First-principles data

Compound & Symmetry & Case & Theory & Remark & Result \\
\hline
SrAlGaS$_4$ & I222 & - & SCAN & - & volume 24 Å³ per atom \\
Sc$_2$Se & P$\bar{3}$m1 & neutral vacancy on the Se sublattice (V$_{\mathrm{Se}}$), Se-rich limit, 27-atom supercell & HSE06 & doubtful: it includes the strain energy of another functional's geometry & formation energy 4.2 eV \\
BaCuSi & P$\bar{6}$m2 & Pd replacing Cu (Pd$_{\mathrm{Cu}}$), 1 of 12 replaced & r2SCAN & - & density of states within about 0.4 eV of the Fermi level 0.725 states/eV per atom \\
Ti$_4$Mo$_3$Al$_9$ & P4/mmm & neutral vacancy on the Ti sublattice (V$_{\mathrm{Ti}}$) (site 2 of 3), relative to the pure elements, supercell of 32 atoms & r2SCAN & - & formation energy 1.8 eV \\
Mg$_3$Zn$_3$S$_2$Te$_4$ & P1 & Cu replacing Mg (Cu$_{\mathrm{Mg}}$) (next to 2 S and 2 Te), 1 of 9 replaced & r²SCAN+D3(BJ)-ATM & - & net spin moment of the cell 1 μB; largest spin moment on one atom 0.228 μB \\
InAl3P2As2 & Amm2 & neutral As vacancy (next to 2 Al and 2 In), 32-atom cell & HSE06 & doubtful: the moment doesn't fit the electron count, so bands are partly filled on this k-mesh & theoretical widest gap near the Fermi level 1.194 eV; theoretical gap between filled and empty levels 0.000 eV; net spin moment of the cell 0.750 μB; largest spin moment on one atom 0.063 μB \\
RuNiGe4 & I4/mcm & - & PET-OMat-S (machine-learned potential) & - & shear modulus (Hill average) 45.33 GPa; Young's modulus (Hill average) 121.1 GPa; elastic constant C11 221.5 GPa; elastic constant C12 53.91 GPa; elastic constant C13 77.24 GPa; elastic constant C33 248.8 GPa \\
Hf$_4$InSn & P4/mcc & - & HSE06 & doubtful: it includes the strain energy of another functional's geometry & formation energy -0.2 eV per atom \\